Computed values

Formula, Case, Theory, Remark, Result
hydroxylated m-ZrO2(-111) at a bridging OH coverage of 4.5 nm⁻², "Cl atom (bonded to Zr of the surface; accepting 2 H bonds from O) of reacted SiMe3Cl (split into C3H9Si (on O) and Cl (on Zr)), coverage 0.75 per nm²", HSE06 ΔSCF on r2SCAN+rVV10 geometries, "its lab check passed, but had no case like this; other products may be lower", "core-level Cl 2p3/2 binding energy (from the vacuum level of the adsorbate-free surface, calibrated to one measured line) 202.61 eV"
bare W(110), "Cl atom (bonded to 3 W of the surface) of the adsorbed product of the step MoO2Cl2 → MoO2Cl* + Cl*, coverage 0.88 per nm²", PBEsol ΔSCF on r2SCAN+rVV10 geometries, "its lab check passed, but had no case like this; the product may have lower forms", "core-level Cl 2p3/2 binding energy (from the Fermi level, calibrated to one measured line) 199.62 eV"
"CoSi2(111) (bare, Si-Co-Si termination)", "Cl atom (bonded to Si of the surface) of reacted MoCl5 (split into Cl3Mo (on Co and Si), Cl (on Co and Si) and Cl (on Si)), coverage 0.91 per nm²", RPBE ΔSCF on r2SCAN+rVV10 geometries, "its lab check passed, but had no case like this; other products may be lower", "core-level Cl 2p3/2 binding energy (from the Fermi level, calibrated to one measured line) 198.33 eV"
pristine Mo(110), "Cl atom (bonded to Mo, and to Mo of the surface; one of 2 alike) of intact adsorbed MoCl5, coverage 0.89 per nm²", r2SCAN ΔSCF on r2SCAN+rVV10 geometries, "its lab check passed, but had no case like this; may be in another magnetic state; at best metastable, as a reacted form is lower", "core-level Cl 2p3/2 binding energy (from the Fermi level, calibrated to one measured line) 198.59 eV"
β-Si3N4(0001) with 6.0 NH2 and 6.0 NH per nm², "Cl atom (in C2H6ClSi; bonded to Si; accepting an H bond from N) of the adsorbed product of the step N-H* + SiMe3Cl → N-SiMe2Cl* + CH4, coverage 0.67 per nm²", PBEsol ΔSCF on r2SCAN+rVV10 geometries, "its lab check passed, but had no case like this; the product may have lower forms", "core-level Cl 2p3/2 binding energy (from the vacuum level of the adsorbate-free surface, calibrated to one measured line) 203.72 eV"
α-cristobalite SiO2(101) with 4.9 single silanols per nm², "Cl atom (in Cl2Si; bonded to Si; one of 2 alike) of reacted SiCl2 (turned into Cl2HOSi (with OH from the slab, on Si)), coverage 0.61 per nm²", HSE06 ΔSCF on r2SCAN+rVV10 geometries, "its lab check passed, but had no case like this; other products may be lower", "core-level Cl 2p3/2 binding energy (from the vacuum level of the adsorbate-free surface, calibrated to one measured line) 205.57 eV"
bare m-HfO2(-111) surface, "Cl atom (bonded to B) of intact adsorbed BCl3, coverage 0.76 per nm²", r2SCAN ΔSCF on r2SCAN+rVV10 geometries, "its lab check passed, but had no case like this", "core-level Cl 2p3/2 binding energy (from the vacuum level of the adsorbate-free surface, calibrated to one measured line) 204.30 eV"
bare Ir(111), "Cl atom (in Cl3Ge; bonded to Ge, and to Ir of the surface; one of 2 alike) of reacted GeCl4 (split into Cl3Ge (on Ir) and Cl (on Ir)), coverage 0.98 per nm²", PBEsol ΔSCF on r2SCAN+rVV10 geometries, "its lab check passed, but had no case like this; other products may be lower", "core-level Cl 2p3/2 binding energy (from the Fermi level, calibrated to one measured line) 198.60 eV"
bare Cu(111), "Cl atom (in Cl2OP; bonded to P, and to Cu of the surface) of reacted POCl3 (split into Cl2OP (on Cu) and Cl (on Cu)), coverage 1.14 per nm²", PBEsol ΔSCF on r2SCAN+rVV10 geometries, "its lab check passed, but had no case like this; other products may be lower", "core-level Cl 2p3/2 binding energy (from the Fermi level, calibrated to one measured line) 198.74 eV"
pristine surface of amorphous InGaZnO4, "Cl atom (bonded to Si; one of 2 alike) of intact adsorbed SiHCl3, coverage 0.86 per nm²", r2SCAN ΔSCF on r2SCAN+rVV10 geometries, "its lab check passed, but had no case like this; one small patch, and a learned potential made the glass; partly dissociated, with a bond stretched by over 18%; at best metastable, as a reacted form is lower", "core-level Cl 2p3/2 binding energy (from the vacuum level of the adsorbate-free surface, calibrated to one measured line) 205.78 eV"
"TiSi2(001) (Strukturbericht C54, clean surface)", "Cl atom (bonded to Ti of the surface; one of 2 alike) of reacted SiH2Cl2 (split into SiH2 (on Si and Ti) and 2 × Cl (on Ti)), coverage 0.64 per nm²", PBEsol ΔSCF on r2SCAN+rVV10 geometries, "its lab check passed, but had no case like this; the thin slab distorts; the surface is metastable, as it has a lower form; other products may be lower", "core-level Cl 2p3/2 binding energy (from the Fermi level, calibrated to one measured line) 198.06 eV"
pristine Rh(111), "Cl atom (bonded to 3 Rh of the surface) of the adsorbed product of the step TiCl4 → TiCl3* + Cl*, coverage 1.01 per nm²", RPBE ΔSCF on r2SCAN+rVV10 geometries, "its lab check passed, but had no case like this; the product may have lower forms", "core-level Cl 2p3/2 binding energy (from the Fermi level, calibrated to one measured line) 198.61 eV"
hydrogen-passivated Si(100)-2×1 surface with a single H on every dimer atom, "Cl atom (bonded to Si of the surface) of reacted GeCl4 (split into Cl3Ge (on Si) and Cl (on Si)), coverage 0.85 per nm²", HSE06 ΔSCF on r2SCAN+rVV10 geometries, "its lab check passed, but had no case like this; other products may be lower", "core-level Cl 2p3/2 binding energy (from the vacuum level of the adsorbate-free surface, calibrated to one measured line) 203.83 eV"
"bare NiSi(010), in the setting Pnma, whose b is the shortest axis", "Cl atom (in Cl3Ti; bonded to Ti, and to Si of the surface; one of 2 alike) of reacted TiCl4 (split into Cl3Ti (on Ni and Si) and Cl (on Si)), coverage 0.89 per nm²", r2SCAN ΔSCF on r2SCAN+rVV10 geometries, "its lab check passed, but had no case like this; the thin slab distorts; the surface is metastable, as it has a lower form; other products may be lower", "core-level Cl 2p3/2 binding energy (from the Fermi level, calibrated to one measured line) 198.91 eV"
clean (100) facet of the cubic polymorph of TaN (distorted structure), "Cl atom (bonded to Ta of the surface; Cl-surface Ta 2.35 Å) of reacted Cl2 (split into 2 × Cl (on Ta)), coverage 0.65 per nm²", r2SCAN ΔSCF on r2SCAN+rVV10 geometries, "its lab check passed, but had no case like this; the thin slab distorts; the surface is metastable, as it has a lower form; the slab is probably too thin, so it may be 0.4 eV off; other products may be lower", "core-level Cl 2p3/2 binding energy (from the Fermi level, calibrated to one measured line) 199.09 eV"
bare RuAl(110) surface, "Cl atom (in Cl4Mo; bonded to Mo, and to Al of the surface) of reacted MoCl5 (split into Cl4Mo (on Al and Ru) and Cl (on Al and Ru)), coverage 1.00 per nm²", RPBE ΔSCF on r2SCAN+rVV10 geometries, "its lab check passed, but had no case like this; other products may be lower", "core-level Cl 2p3/2 binding energy (from the Fermi level, calibrated to one measured line) 198.65 eV"